DFT results

Task: estimate the r2SCAN+rVV10 result for the etch step (*O)3SiCl + HF(g) + NH3(g) → (*O)2SiClF + *OH + NH3(g) (HF breaking the Si-O back bond, with NH3 as the proton's relay) on Cl-terminated α-cristobalite SiO$_{2}$(101) (4.9 Cl nm⁻²) (1.63 nm² surface cell) (remark: this method missed its lab check on barriers; a better way to the gas may need less).
Answer: overall energy barrier (largest increase from any state to a subsequent one, including desorption) 1.15 eV

Task: estimate the rev-vdW-DF2//r2SCAN+rVV10 result for the etch step *OH + *OH → *O + H2O(g) (H2O forming from OH and a neighbouring OH; once the site has reacted with 2 HBr) on bare (1$\bar{1}$02) surface of α-Al$_{2}$O$_{3}$ (1.22 nm² surface cell) (remark: not checked against measurements; a higher saddle may lie on the way; includes a rearrangement after desorption; the initial surface may have a lower form).
Answer: overall energy barrier (largest increase from any state to a subsequent one, including desorption) 2.78 eV

Q: What does RPBE on rescaled rev-vdW-DF2 geometries give for H diffusion into the Al-terminated γ-TiAl(110) surface (indices of the four-atom cell, 1.5 H atoms/nm², from its most stable site up to 2.15 Å deep to that 2.15 to 5 Å deep) (remark: not checked against measurements)?
A: The overall ΔE‡ (no ZPE correction) is 0.44 eV.

Task: estimate the RPBE//r2SCAN+rVV10 result for the ligand transfer F* + TiCl4 → Cl* + TiFCl3, which hands Cl to the added Al atom (originally bonded to 5 F; already with 2 Cl in place of as many F) on (01$\bar{1}$2) face of α-AlF$_{3}$ after addition of one AlF$_{3}$ formula unit (1.92 nm² surface cell) (remark: r2SCAN+rVV10 missed its lab check on barriers; a higher saddle may lie on the way; a lower path may exist; other bonds change too; the barrier may be largely the molecule's release from another site; the product has a lower form).
Answer: overall barrier including desorption (largest rise from any state to a later one) 0.60 eV

Task: estimate the rev-vdW-DF2//r2SCAN+rVV10 result for the reaction O-H* + SiH2(NEt2)2 → O-SiH2(NEt2)* + HNEt2 (first ligand exchange) on hydroxylated wurtzite ZnO(10$\bar{1}$0) with 3.0 singly coordinated (terminal) OH, 3.0 bridging OH and 3.0 H$_{2}$O per nm² (1.34 nm² surface cell) (remark: r2SCAN+rVV10 missed its lab check on barriers; a higher saddle may lie on the way; a lower path may exist; the path ends above the lowest product, and the step's own rise may be far lower).
Answer: overall energy barrier including desorption (largest rise from any state to a later one) 0.93 eV

Task: estimate the RPBE on rescaled rev-vdW-DF2 geometries result for outward diffusion of O at the Al/Ir-terminated IrAl(110) surface (the most weakly bound atom of an adsorbed layer of 5.9 O atoms/nm² (3 per cell), with the others left on the surface, from its most stable site 2.15 to 4.3 Å deep to that up to 2.15 Å deep) (remark: not checked against measurements; a whole plane shifted sideways, so it may depend on the slab's size; the saddle leads to a state with another adatom moved).
Answer: overall ΔE‡ (no ZPE correction) 0.62 eV

Task: estimate the rev-vdW-DF2 result for in-diffusion of O at Mo/Si-terminated tetragonal MoSi$_{2}$(110) (O overlayer of areal density 9.3 nm⁻² (5 atoms per cell), most weakly held atom penetrating from its optimal site on the surface to its optimal site no more than 2.15 Å beneath it, remainder left adsorbed) (remark: not checked against measurements; a whole plane shifted sideways, so it may depend on the slab's size; the highest saddle may be that of a move along the surface; the saddle leads to a state with a displaced host atom; the saddle leads to a state with another adatom moved).
Answer: overall ΔE‡ (no ZPE correction) 1.23 eV, ZPE correction to the activation energy -0.03 eV and pre-exponential factor at 300 °C 9.1e+12 s⁻¹

Q: What does BEEF-vdW on rescaled rev-vdW-DF2 geometries give for near-surface outward diffusion of atomic H in the Si-terminated Mo$_{3}$Si(110) slab (surface coverage of 10.3 H atoms per nm², 7 per supercell, most weakly adsorbed atom going from its most favorable site no deeper than 2.15 Å to its most favorable surface site, the rest left on the surface) (remark: not checked against measurements; a lower route may have been missed)?
A: The overall ΔE‡ (no ZPE correction) is 0.38 eV.